Computed values

## monoclinic SrP3 (C2/m)
HSE06 results
computed E_gap: 0.35 eV

## monoclinic InGa2TeSe2 (Cm), two-dimensional (2D) nanosheet, 2L
rVV10 results
computed E_gap: 0.67 eV

## orthorhombic Ba6Sc3AlO12 (Amm2)
HSE06 results
computed E_gap: 3.22 eV

## trigonal WMoAl2N4(11-20) surface (P3m1), t_film = 6.0 Å
HISS results
computed E_gap: 1.16 eV

## rhombohedral CoCu5Sn6(11-20) surface (R-3), t_film = 3.5 Å
LDA results
computed E_gap: 0.00 eV

## CaZn2GaSi, slab model of the (100) surface, film thickness ~8 Å, plane indexed on the ordered lattice
HSE06 results
computed E_gap: 0.00 eV

## orthorhombic Hg3SSe2(100) surface (Cmc2_1), t_film = 19.2 Å
PBEsol results
computed E_gap: 0.15 eV

## TaV5C4, (100) film, about 12 Å thick (on the ordered crystal's own axes), with W for the outermost V
HISS+SOC results
computed E_gap: 0.00 eV

## hexagonal TiVMo2N4 (P-6m2)
HSE12 results
computed E_gap: 0.00 eV

## tetragonal Pt4Ni4Ga(110) surface (I4/mmm), t_film = 11.1 Å
HSE06 results
computed E_gap: 0.00 eV

## tetragonal CaIn2Ir4Sn4(001) surface (I-42m), t_film = 4.8 Å
HSE06 results
computed E_gap: 0.00 eV

## orthorhombic HfTa2TiSi2 (Pmc2_1)
r2SCAN+SOC results
computed E_gap: 0.00 eV

## BaBi2B2O7 (R32)
DD-RSH-CAM results
computed E_gap: 4.69 eV

## Zn3SSe2 (Cc), (010) surface, 11.8 Å film
LDA results
computed E_gap: 1.69 eV

## rhombohedral ZrTeHI (R3m), two-dimensional (2D) nanosheet, 4L
rVV10 results
computed E_gap: 0.00 eV

## monoclinic Ca2RuIrO6 (C2/m)
r2SCAN+SOC results
computed E_gap: 0.00 eV

## orthorhombic Zr2O2TeS (Imma)
HSE06+D3 results
computed E_gap: 1.79 eV

## tetragonal Al2CO(110) surface (I-42d), t_film = 9.4 Å
HSEsol results
computed E_gap: 2.14 eV

## tetragonal Rb2TeAt6(101) surface (I4/m), t_film = 13.5 Å
HSEsol results
computed E_gap: 1.79 eV

## 1T-PdSe2(11-20) surface, t_film = 5.6 Å
r2SCAN+rVV10 results
computed E_gap: 0.00 eV
expt.: bulk PdSe2 (Pbca): band gap 0.4 eV (thermal gap)

## orthorhombic RhPt2B (Pmmn)
HSE06 results
computed E_gap: 0.00 eV

## VGe (P213), (001) surface, 9.6 Å film
PBEsol results
computed E_gap: 0.00 eV

## rhombohedral CaZrNi2Sb2 (R3m)
PBEsol results
computed E_gap: 0.21 eV

## NaCl-type BaPo(110) surface, t_film = 10.0 Å
sX-LDA results
computed E_gap: 1.67 eV

## ZrPt2S2Se4 (Cm), sheet, 4 layers
HSE06+D3 results
computed E_gap: 1.29 eV

## orthorhombic Mg3Ga2Al (Ibam)
HSE06 results
computed E_gap: 0.00 eV

## Hf2Co3Ge, (10-10) film, about 9 Å thick (on the ordered crystal's own axes), with Mn for the outermost Co
HISS results
computed E_gap: 0.00 eV

## Fe2Co2Al7 (C2/m)
LDA results
computed E_gap: 0.00 eV

## rhombohedral LaFe(11-20) surface (R-3m), t_film = 7.9 Å
r2SCAN results
computed E_gap: 0.00 eV

## cubic Nb2WMo(110) surface (Fm-3m), t_film = 9.0 Å
LDA results
computed E_gap: 0.00 eV

## K2PtCl6-type K2TiCl6
PBEsol results
computed E_gap: 2.05 eV

## tetragonal YMnSiN (P4/nmm)
HSE06 results
computed E_gap: 0.00 eV